First-principles data

SrAu2SnS4 (I222), (100) surface, 6.5 Å film
functional: vdW-DF2
calculated E_gap: 2.04 eV

RuIr (Pmma, no. 51), (001) face, 4.7 Å thick film
functional: PBEsol
calculated E_gap: 0.00 eV

Mg₂PtPd (Cmmm, no. 65), neutral V_{Mg}, vs. pure elements, 32 atoms/cell
functional: PBEsol
formation energy: 2.64 eV

Pt₃Cu (Cmmm, no. 65), neutral Cu_{Pt} (next to 2 Cu and 10 Pt), supercell size: 32 atoms, chemical potential limit: Pt-rich
functional: r2SCAN
formation energy: 0.62 eV